Calculated properties

| formula | space group | system | method | remark | net moment [μB per atom] |
|---|---|---|---|---|---|
| CdMnS₂ | Cm | - | DFT-PBEsol | - | 0.0 |
| MoFe₇ | P6̄m2 | - | vdW-DF-C09 | - | 0.0 |
| L12 VPd₃ | - | +0.5% biaxial strain parallel to (001) | DFT-PBEsol | - | 0.3 |
| MnPt₇ | I4/mmm | uniaxial [110] strain of +0.5% | N12 | - | 0.6 |
| Co4Pt5Cd | P4/mmm | - | DFT-PBEsol | - | 0.9 |
| VTaFe4 | F-43m | - | SCAN | doubtful: the cells may be in different spin or electronic states, so their differences needn't come from the stated change | 1.6 |
| Ru₂FeAl | Fm3̄m | (110) plane strained biaxially by +1.6%, remaining dimensions unchanged | DFT (LDA) | not the ground state | 0.7 |
| iron antimonate | I4₁md | (001) plane strained biaxially by +2.4%, remaining dimensions unchanged | DFT-PBEsol | - | 0.0 |